Simulation summary

gaseous PtO2 (partial pressure 10 Pa in 100 Pa of N<sub>2</sub>) was studied in unimolecular rate theory on ωB97M(2)//PBE0-D3(BJ) (remark: the same calculation in ωB97M-V missed its lab check on main-group rates; far from the other functionals), where its log₁₀ of the overall single-step unimolecular decomposition rate (s⁻¹) at 100 °C equals -51.0, its log₁₀ of the overall single-step unimolecular decomposition rate (s⁻¹) at 200 °C equals -38.0, its log₁₀ of the overall single-step unimolecular decomposition rate (s⁻¹) at 300 °C equals -29.6 and its log₁₀ of the overall single-step unimolecular decomposition rate (s⁻¹) at 400 °C equals -23.7. gaseous Al(C2H5)3 (partial pressure 10 Pa in 100 Pa of N<sub>2</sub>) was studied in unimolecular rate theory on CCSD(T)//PBE0-D3(BJ) (remark: the same calculation in ωB97M-V missed its lab check on main-group rates), where its log₁₀ of the overall single-step unimolecular decomposition rate (s⁻¹) at 100 °C equals -5.7, its log₁₀ of the overall single-step unimolecular decomposition rate (s⁻¹) at 200 °C equals -1.8, its log₁₀ of the overall single-step unimolecular decomposition rate (s⁻¹) at 300 °C equals 0.8, its log₁₀ of the overall single-step unimolecular decomposition rate (s⁻¹) at 400 °C equals 2.6 and its T(k<sub>tot</sub> = 0.01 s⁻¹) for one-step unimolecular decomposition equals 195 °C. gaseous Zn(C2H5)F (10 Pa in 100 Pa of N2) was studied in unimolecular rate theory on ωB97M(2)//PBE0-D3(BJ) (remark: the same calculation in ωB97M-V missed its lab check on main-group rates), where its log₁₀ of the overall single-step unimolecular decomposition rate (s⁻¹) at 100 °C equals -20.1, its log₁₀ of the overall single-step unimolecular decomposition rate (s⁻¹) at 200 °C equals -13.1, its log₁₀ of the overall single-step unimolecular decomposition rate (s⁻¹) at 300 °C equals -8.4, its log₁₀ of the overall single-step unimolecular decomposition rate (s⁻¹) at 400 °C equals -5.1 and its T(k<sub>tot</sub> = 0.01 s⁻¹) for one-step unimolecular decomposition equals 530 °C. Within unimolecular rate theory on r²SCAN-D4//PBE0-D3(BJ), gaseous Al(CH3CH(CH2)CH3)2I (partial pressure 10 Pa in 100 Pa of N<sub>2</sub>) (remark: the same calculation in ωB97M-V missed its lab check on main-group rates) is found to have a log₁₀ of the overall single-step unimolecular decomposition rate (s⁻¹) at 100 °C of -0.1, a log₁₀ of the overall single-step unimolecular decomposition rate (s⁻¹) at 200 °C of 2.7, a log₁₀ of the overall single-step unimolecular decomposition rate (s⁻¹) at 300 °C of 4.5, a log₁₀ of the overall single-step unimolecular decomposition rate (s⁻¹) at 400 °C of 5.8 and a T(k<sub>tot</sub> = 0.01 s⁻¹) for one-step unimolecular decomposition of 50 °C.